Computed values

We ran DFT (PBEsol) on Li3SbO4 (space group C2/m) and found that its lowest Γ-point phonon frequency excluding acoustic modes (imaginary reported as negative) is 203.8 cm^-1, its average high-frequency dielectric constant is 3.589 and its mean long-wavelength refractive index is 1.894.

When Ni4In5 intermetallic (space group I4/mmm) is calculated with MACE-MPA-0 (machine-learned potential), the lowest Γ-point phonon frequency excluding acoustic modes (imaginary reported as negative) is -79.18 cm^-1.

When ZrTaGeSn (space group P3m1) is calculated with PET-MAD-S 1.6 (machine-learned potential), the lowest Γ-point phonon frequency excluding acoustic modes (imaginary reported as negative) is 42.14 cm^-1.

When Mn4MgS3Se2 (space group R3m) is calculated with DFT (PBEsol) (remark: not the ground state), the lowest Γ-point phonon frequency excluding acoustic modes (imaginary reported as negative) is 31.29 cm^-1.

When PoAsBr (space group P3m1) is calculated with vdW-DF-cx, the lowest Γ-point phonon frequency excluding acoustic modes (imaginary reported as negative) is 78.25 cm^-1.

When Sc3CoAl3Ge2 (scandium cobalt aluminum germanide) (space group P-62m) is calculated with PET-OMat-S (machine-learned potential), the lowest Γ-point phonon frequency excluding acoustic modes (imaginary reported as negative) is 160.5 cm^-1.

When RaLi2SiSe4 (space group I-42m) is calculated with DFT (PBEsol), the lowest Γ-point phonon frequency excluding acoustic modes (imaginary reported as negative) is 54.02 cm^-1, the average high-frequency dielectric constant is 5.473 and the mean long-wavelength refractive index is 2.339.

We ran HISS on Sr2AuCuP2 (strontium gold copper phosphide) (space group P-6m2) and found that its lowest Γ-point phonon frequency excluding acoustic modes (imaginary reported as negative) is 76.22 cm^-1.

We ran rVV10 on C16H24F4CuN2 (space group C2) and found that its lowest Γ-point phonon frequency excluding acoustic modes (imaginary reported as negative) is 46.46 cm^-1.

When Pd7Al intermetallic (space group I4/mmm) is calculated with GFN1-xTB (tight binding), the lowest Γ-point phonon frequency excluding acoustic modes (imaginary reported as negative) is 75.41 cm^-1.

We ran PET-OMat-S (machine-learned potential) on Co2Se3 (cobalt selenide) (space group R-3) and found that its lowest Γ-point phonon frequency excluding acoustic modes (imaginary reported as negative) is 107.5 cm^-1.

When Sn6Te5Se (space group C2/m) is calculated with SevenNet-0 (machine-learned potential), the lowest Γ-point phonon frequency excluding acoustic modes (imaginary reported as negative) is -30.26 cm^-1.

We ran MACE-MPA-0 (machine-learned potential) on MnFeCoNi (space group I-4m2) and found that its lowest Γ-point phonon frequency excluding acoustic modes (imaginary reported as negative) is 159.0 cm^-1.

We ran HSE06+D3(BJ) on C10H4Br2N4S4 (space group P21/c) (at 3 GPa) and found that its lowest Γ-point phonon frequency excluding acoustic modes (imaginary reported as negative) is 40.44 cm^-1.

We ran hybrid DFT (HSE06) on Y3Sb2Te (space group P-3m1) and found that its lowest Γ-point phonon frequency excluding acoustic modes (imaginary reported as negative) is 80.66 cm^-1.

We ran MACE-MPA-0 (machine-learned potential) on CdHgSSe (space group P3m1) (-0.8% biaxial strain in the (0001) plane) and found that its lowest Γ-point phonon frequency excluding acoustic modes (imaginary reported as negative) is 30.56 cm^-1.

When Al5InSbAs5 (space group P3m1) is calculated with SevenNet-0 (machine-learned potential), the lowest Γ-point phonon frequency excluding acoustic modes (imaginary reported as negative) is 30.84 cm^-1.

We ran DFT (LDA) on NiB4 (space group R-3m) and found that its lowest Γ-point phonon frequency excluding acoustic modes (imaginary reported as negative) is 297.4 cm^-1.

When Au3PS4 (space group I-42m) is calculated with PET-OMat-S (machine-learned potential), the lowest Γ-point phonon frequency excluding acoustic modes (imaginary reported as negative) is -40.93 cm^-1.

When Hf2Co intermetallic (space group I4/mcm) is calculated with PET-OMat-S (machine-learned potential), the lowest Γ-point phonon frequency excluding acoustic modes (imaginary reported as negative) is 77.64 cm^-1.

When C8H12N4 (space group P-1) (at 2 GPa) is calculated with HSE06+D3(BJ), the lowest Γ-point phonon frequency excluding acoustic modes (imaginary reported as negative) is 93.68 cm^-1.

We ran MACE-MPA-0 (machine-learned potential) on Pb7Bi3O2 (lead bismuth oxide) (space group I4/mmm) and found that its lowest Γ-point phonon frequency excluding acoustic modes (imaginary reported as negative) is -76.18 cm^-1.

We ran DFT (PBEsol) on PdAgZnGa intermetallic (space group F-43m) and found that its lowest Γ-point phonon frequency excluding acoustic modes (imaginary reported as negative) is 111.2 cm^-1.

We ran DFT (PBEsol) on TaIrCo4 (space group F-43m) and found that its lowest Γ-point phonon frequency excluding acoustic modes (imaginary reported as negative) is 104.6 cm^-1.

When Pd2NiSn (space group P4/mmm) is calculated with DFT (PBEsol), the lowest Γ-point phonon frequency excluding acoustic modes (imaginary reported as negative) is 114.9 cm^-1.

When YTaGa intermetallic (space group P4/nmm) is calculated with DFT (PBEsol), the lowest Γ-point phonon frequency excluding acoustic modes (imaginary reported as negative) is 96.16 cm^-1.

We ran PET-MAD-S 1.6 (machine-learned potential) on Ba2Sr2Zn intermetallic (space group I4/mmm) and found that its lowest Γ-point phonon frequency excluding acoustic modes (imaginary reported as negative) is 36.84 cm^-1.

We ran EAM (force field) on AlCu5 intermetallic (space group P2/m) (remark: doubtful: it relaxed to a cell whose proportions differ from the given one's by over 8%) and found that its lowest Γ-point phonon frequency excluding acoustic modes (imaginary reported as negative) is 61.09 cm^-1.

When Nb2Ga3 intermetallic (space group Cmcm) is calculated with SevenNet-0 (machine-learned potential), the lowest Γ-point phonon frequency excluding acoustic modes (imaginary reported as negative) is -41.07 cm^-1.

When Cr2MoZn12 (space group I4/m) is calculated with PET-OMat-S (machine-learned potential), the lowest Γ-point phonon frequency excluding acoustic modes (imaginary reported as negative) is 68.78 cm^-1.

We ran BEEF-vdW on Zn3MgPo4 (space group P-43m) and found that its lowest Γ-point phonon frequency excluding acoustic modes (imaginary reported as negative) is -47.11 cm^-1.

When Ga4Pb4GeS12 (space group P-42_1c) is calculated with hybrid DFT (HSE06), the lowest Γ-point phonon frequency excluding acoustic modes (imaginary reported as negative) is 27.30 cm^-1.